r2SCAN predicts that Ti3C (Cm) has a density ρ of 4.56 g/cm³, an energy relative to the most stable decomposition products of 20 meV atom⁻¹, an E_coh per atom of 5.96 eV per atom and a total density of states (TDOS) at EF of 0.51 per eV per atom.
r2SCAN gives Co9Se8 (Fm-3m) an E_f of -0.20 eV per atom. Measurements on it find a formation enthalpy of -617.6 kJ/mol (298.15 K, direct synthesis calorimetry).
r2SCAN predicts that LiMgH3 (Cmcm) has a cell volume per atom of 9.3 A^3/atom.
HSE06 gives Cs2BaSnTe4 (I-42m) a theoretical bandgap energy of 1.93 eV.
r2SCAN predicts that Li2Mn2GaTe5 (P21) has a B0 of 29 GPa.
r2SCAN predicts that Sn5Ge4 (P-3m1) has a cell volume per atom of 29.5 A^3/atom.
r2SCAN gives MgAl2SiO6 (Pbca) a density ρ of 3.36 g/cm³, an energy relative to the most stable decomposition products of 42 meV atom⁻¹ and an E_coh per atom of 6.21 eV per atom.
diffusion Monte Carlo on cohesion (with LDA's fixed nodes) predicts that LiSiON (Pca21) has a cohesive energy E_coh from diffusion quantum Monte Carlo of 5.57 eV per atom.
PBEsol predicts that TcFeCo2 (Cmcm) has a cell volume per atom of 10.9 A^3/atom.
r2SCAN predicts that In2B3 (P21/m) has a density ρ of 5.69 g/cm³, an E_coh per atom of 4.62 eV per atom and a total density of states (TDOS) at EF of 0.19 per eV per atom.
r2SCAN gives Cs3KLiInSn3 (Cc) a cell volume per atom of 42.7 A^3/atom.
HSE06 predicts that CaMoO3 (P-1) has a theoretical direct gap Eg^dir of 1.24 eV.
r²SCAN+rVV10 predicts that InAs (P42/mnm) has an E_f of -0.28 eV per atom. When InAs (F-43m) is measured, the formation enthalpy is -0.304 eV/atom (298 K).
r2SCAN gives K2ZnP (R-3m) an E_f of -0.37 eV per atom.
r2SCAN predicts that Er2FeNiC2 (P42/mmc) has a density ρ of 8.79 g/cm³, an energy relative to the most stable decomposition products of -10 meV atom⁻¹ and a total density of states (TDOS) at EF of 0.20 per eV per atom.
r2SCAN gives the (111) surface of Ni9Rh4In3 (P-43m) a surface energy γ of 1.78 J/m².